Simulation summary

Crystal, Symmetry, System, Theory, Remark, A_dip(⁴⁷Ti) (A∥ = A_iso + 2A_dip) [MHz]
o-hafnium(IV) oxide, "Pca21, no. 29", "Ti-C pair (Ti_Hf–C_O), charge -1, spin 1/2, on the O site with 3 Hf at a mean 2.10 Å, about C1 symmetry, nucleus: Ti with 1 C at 1.89 Å and 6 O at 2.07 to 2.38 Å, part of the defect, 1.89 Å from the atom with the most spin", PBEsol on HSE06 geometries, "transition-metal guests' couplings missed their lab check; this charge is never the stable one; the electron may be partly the host's own; the orbital term is left out, and may be large", 2.73
HfSiO4, I41/amd, "Ti on Hf's site next to interstitial H, charge 0, spin 1/2, about C1 symmetry, nucleus: Ti with 8 O at 2.03 to 2.33 Å, part of the defect and with the most spin", r²SCAN on HSE06 geometries, "transition-metal guests' couplings missed their lab check; the orbital term is left out, and may be large; in a test radical the isotropic part was over 25% off the all-electron value", 17.4
anatase titanium(IV) oxide, "I41/amd, no. 141", "N-N pair (N_O–N_O), charge +1, spin 1/2, about Cs symmetry, nucleus: Ti with 5 O at 1.93 to 2.01 Å and 1 N at 2.05 Å, 2.05 Å from the atom with the most spin", DD-PBE0 on HSE06 geometries, "hardly checked against measurements for such a metal; this charge is never the stable one; the orbital term is left out, and may be large", 2.79